Computed values

r2SCAN gives Ag$_{5}$Sn (R32, rhombohedral) an energy of formation of 0.01 eV/atom.
r2SCAN predicts that BiNbO4 (C2) has an energy of formation of -2.21 eV/atom.
r2SCAN predicts that TiNbAl$_{2}$ (P4/mmm, tetragonal) has an energy of formation of -0.43 eV/atom.
HSE06+D3 predicts that P4S (Amm2) has an energy of formation of -0.05 eV/atom.
LDA gives WReTe$_{2}$ (Pm, monoclinic) an energy of formation of -0.02 eV/atom.
r2SCAN predicts that ScNb3S5 (P1) has an energy of formation of -1.35 eV/atom.
r2SCAN gives Tm$_{2}$CuO$_{4}$ (I4/mmm, tetragonal) an energy of formation of -3.02 eV/atom.
r2SCAN gives Ba$_{3}$CaTi$_{4}$O$_{12}$ (I4mm, tetragonal) an energy of formation of -3.40 eV/atom.
r2SCAN gives BaO (P63/mmc) an energy of formation of -2.75 eV/atom. As measured, BaO (cubic, Fm-3m) has a formation enthalpy of -558.1 kJ/mol (293 K).
r2SCAN predicts that SrSiO$_{3}$ (Pm$\bar{3}$m, cubic) has an energy of formation of -2.99 eV/atom. Measurements on SrSiO3 (C2/c) find a formation enthalpy of -389.8 kcal/mol, or -3.381 eV/atom (298 K).
PBEsol predicts that Na3AsS4 (P-421c) has an energy of formation of -0.77 eV/atom.
r2SCAN gives Ca$_{2}$Pt$_{2}$Cd (Immm, orthorhombic) an energy of formation of -0.89 eV/atom.
r2SCAN+rVV10 gives Cs$_{2}$Ni$_{3}$Se$_{4}$ (Fmmm, orthorhombic) an energy of formation of -0.78 eV/atom.
r2SCAN gives K$_{3}$Na$_{3}$(NO$_{2}$)Br$_{5}$ (P$\bar{1}$, triclinic) an energy of formation of -1.62 eV/atom.
BEEF-vdW gives YRuP (Pnma) an energy of formation of -1.04 eV/atom.
r2SCAN gives Y$_{2}$TiAl$_{3}$ (R$\bar{3}$m, rhombohedral) an energy of formation of -0.49 eV/atom.
r2SCAN gives LiScO2 (I41/amd) an energy of formation of -3.24 eV/atom.
r2SCAN gives ThFe$_{2}$P$_{2}$ (I4/mmm, tetragonal) an energy of formation of -0.86 eV/atom.
r2SCAN+rVV10 predicts that ordered Sn$_{0.5}$Ge$_{0.5}$Se (P4/mmm, tetragonal) has an energy of formation of -0.26 eV/atom.
PBEsol predicts that NaTi$_{2}$N$_{3}$ (P$\bar{3}$m1, trigonal) has an energy of formation of -1.39 eV/atom.
PBEsol gives ZnTcSc2 (No. 225) an energy of formation of -0.28 eV/atom.
r2SCAN+rVV10 predicts that KBi(IO$_{3}$)$_{4}$ (Cc, monoclinic) has an energy of formation of -0.72 eV/atom.
B3LYP predicts that PbPd(CO$_{3}$)$_{2}$ (P$\bar{1}$, triclinic) has an energy of formation of -1.24 eV/atom.
r2SCAN+D4 gives Hg$_{2}$SO$_{4}$ (Pmma, orthorhombic) an energy of formation of -1.07 eV/atom. When Hg2SO4 (P2/c) is measured, the formation enthalpy is -741.99 kJ/mol, or -1.0986 eV/atom (298 K).